Q: What does r²SCAN give for AgAu7 (Fm-3m)?
A: The E_form is 0.0 eV per atom.

Q: What does r²SCAN give for Sc5SbSe5 (Cm)?
A: The bulk elastic modulus is 67 GPa.

Q: What does G0W0@r2SCAN give for Sn5O6 (P21/c)?
A: The onset energy of fast electron-initiated impact ionization (G0W0) is 5.3 eV, the calculated G₀W₀ QP energy gap taken as input to the ionization rates is 2.63 eV, the G0W0 onset energy for rapid impact ionization by hot holes is 5.9 eV and the G_0W_0 lifetime τ_e at E − E_CBM = 15 eV is 0.68 fs.

Q: What does r²SCAN give for LaNi3Si2 (Imma)?
A: The G is 69 GPa and the Young's modulus is 178 GPa.

Q: What does r2SCAN+rVV10 give for BiNiO3 (P2_1/c)?
A: The volumetric mass density is 9.44 g/cm3, the energy above the lowest-energy combination of other phases is 16 meV per atom, the cohesive energy is 4.42 eV per atom and the Fermi-level density of states is 0.03 per eV per atom.

Task: estimate the r²SCAN result for ScPtGe (Pnma).
Answer: ratio of the second-largest to the largest principal plasma energy 0.72, planar-surface α_s 49 %, visible light transmittance of a film 10 nm thick 34 %, Q_LSP (−ε′/ε″) at 633 nm 0.00, power reflection coefficient at 633 nm 44 % and polarization contrast in reflectance at 633 nm 15 points

Task: estimate the r2SCAN+rVV10 result for Hf4C3Sb (P63/mmc).
Answer: net magnetization 0.0 μB per atom

Q: What does r²SCAN give for the (001) surface of NbSiAs (P4/nmm)?
A: The work function is 5.2 eV.

Task: estimate the r²SCAN result for Ag6In (R-3).
Answer: E_form 0.0 eV per atom

Q: What does r2SCAN+rVV10 give for AgTe5 (P-1)?
A: The G is 17 GPa and the Young's modulus is 45 GPa.

Task: estimate the PET-MAD, anharmonic (SCPH), on a structure that the potential relaxed and DFT didn't result for TiNb4Mo3 (P4/mmm) (temperature: 300).
Answer: lowest static phonon frequency in the supercell at 300 K (SCPH, machine-learned potential) 24 cm⁻¹, static ω of the softest cell-doubling phonon (T = 300 K, SCPH, ML potential) 24 cm⁻¹, lattice anharmonicity σ for thermal plus zero-point displacements at 300 K by SCPH with a machine-learning force field 0.12, vibrational free energy at 300 K from SCPH with a machine-learned potential -18.4 meV per atom, dynamical stabilization temperature (SCPH, machine-learned potential) 0.0 K and anharmonicity measure σ^A at 300 K without zero-point motion (SCPH, machine-learned potential) 0.12

Q: What does r²SCAN give for Sr3Ge2O7 (I4/mmm)?
A: The aa component of the lattice thermal conductivity tensor at 300 K (BTE with r2SCAN force constants) is 9.08 W m⁻¹ K⁻¹, the b-axis κ_l at T = 300 K obtained by solving the BTE with the r²SCAN functional is 9.08 W m⁻¹ K⁻¹, the lattice thermal conductivity κ_L in the c direction at 300 K from the phonon BTE with the r2SCAN functional is 5.16 W m⁻¹ K⁻¹, the mean free path above which phonons carry half of the heat at 300 K (Boltzmann transport, r²SCAN) is 32.0 nm, the r2SCAN-BTE orientationally averaged lattice thermal conductivity at 300 K in the isotopically pure limit is 7.81 W m⁻¹ K⁻¹ and the 4ph scattering rate Γ_4ph normalised by the total rate for heat-carrying modes at 300 K (BTE with r2SCAN force constants) is 6.1 %.

Task: estimate the phonons alone in r2SCAN, at 300 K result for NiIrSi (Pnma).
Answer: electronic mean free path ℓ at T = 300 K calculated with r²SCAN 3.8 nm

Q: What does r2SCAN, for one domain at 0 K give for stannite CuZn2InS4 (I-42m)?
A: The absolute c-axis piezoelectric strain coefficient d_33 is 0.0 pC/N.

Q: What does HSE give for ilmenite-type ZnGeO3?
A: The calculated direct gap E_g^dir is 4.56 eV and the calculated band-gap energy (incl. SOC) is 4.37 eV.

Task: estimate the HSE06, on the structure from r2SCAN+rVV10 result for K2TlGdI6 (R3).
Answer: high-frequency relative permittivity 3.41

Task: estimate the r²SCAN result for BaLa2O2 (I4/mmm).
Answer: maximum local moment m_max 0.20 μ_B, volume magnetization μ_0M 0.00 T, magnitude of the spin polarisation of the Fermi-level density of states 0.00 % and lowest energy among non-FM spin configurations, referenced to FM -26 meV per magnetic atom

Task: estimate the HSE result for SrTeO4 (Pbcn).
Answer: high-frequency relative permittivity 2.98, lowest optical phonon frequency ω_opt(Γ) 51 cm⁻¹ and highest phonon frequency at Γ with the non-analytical term correction 810 cm⁻¹

Q: What does the bands' velocities (r2SCAN, with PBEsol's spin-orbit correction) give for Ta4C3 (R3m)?
A: The plasma frequency (r2SCAN, with any SOC correction) is 1.84 eV.

Q: What does PBEsol, with the gap widened to HSE06's give for Ag2ZnSiTe4 (I-4) (carriers: electrons)?
A: The high-frequency dielectric constant with the band gap corrected to the HSE06 value is 8.9 and the static dielectric constant ε_0 with a scissor correction to the HSE06 gap is 10.8.

Q: What does PBE0 give for SnP4O12 (Pbcn)?
A: The E_g (PBE0) is 6.46 eV.

Task: estimate the r²SCAN result for Sc2SiSe (Cmcm).
Answer: V/N 19 Å³/atom

Q: What does r²SCAN give for Co3B (Pnma)?
A: The net magnetization is 1.1 μB per atom.
Experiment gives it a saturation moment per atom of 0.833 μB (Fe3C type).

Q: What does r2SCAN+U give for FeS2O6 (P-1)?
A: The r2SCAN+U BTE phonon MFP at 50% thermal conductivity accumulation at 300 K is 20.3 nm and the Γ_4ph/Γ_total of heat-carrying phonons at 300 K (r2SCAN+U, BTE) is 27.1 %.

Q: What does r2SCAN+D4, harmonic give for Cd3I2 (C2/m)?
A: The r2SCAN-calculated lowest optical vibrational frequency at Γ (minus sign for imaginary modes) is 30 cm⁻¹, the frequency of the top phonon branch at Γ at the r2SCAN level, ignoring LO-TO splitting is 196 cm⁻¹, the softest cell-doubling zone-boundary phonon in r2SCAN (imaginary frequencies given as negative) is 20 cm⁻¹, the frequency of the leading phonon instability in r²SCAN (negative, 0 if no mode is unstable) is 0 cm⁻¹, the highest r2SCAN phonon frequency is 198 cm⁻¹ and the average phonon frequency (r2SCAN) is 70 cm⁻¹.

Q: What does r2SCAN+rVV10 give for Hg2Ge2Sb3P (C2)?
A: The V/N is 29 Å³/atom.

Task: estimate the Boltzmann equation in the hybrid HSE06 result for GaAlO3 (R-3) (temperature: 300).
Answer: directionally averaged HSE06 κ_L at 300 K 15.46 W m⁻¹ K⁻¹, smallest principal value of the HSE06 BTE lattice thermal conductivity tensor at 300 K 14.82 W m⁻¹ K⁻¹, highest-to-lowest directional ratio of lattice thermal conductivity κ_l at 300 K obtained by solving the BTE with HSE06 1.13, average fractional linewidth Γ/ω at T = 300 K from the HSE06 phonon BTE 1.30 % and off-diagonal fraction κ_OD/κ_L at 300 K from phonon Boltzmann transport at the HSE06 level 3.01 %

Q: What does r2SCAN+U give for brannerite-type ZnV2O6?
A: The G is 38 GPa and the Young's modulus is 95 GPa.

Task: estimate the r2SCAN with the gap of HSE06, with independent particles result for CuMg2InSe4 (Pmn2_1).
Answer: largest principal refractive index at 1310 nm 2.44

Q: What does r2SCAN with the gap of HSE06, with independent particles give for PdSiS3 (C2/m)?
A: The extinction coefficient k of the film at 365 nm is 0.25 and the real part of the film's complex refractive index at 365 nm is 3.14.

Task: estimate the r²SCAN result for the (015) Fe4Ni5Zn surface (Pmmm).
Answer: surface energy 2.1 J/m²

Q: What does HSE give for Bi2NiMnO6 (C2/c) (temperature: 300)?
A: The relative contribution of four-phonon processes to the scattering of heat-carrying modes at 300 K, from the Boltzmann transport equation with HSE06 is 14.8 % and the mean free path above which phonons carry half of the heat at 300 K (Boltzmann transport, HSE06) is 16.1 nm.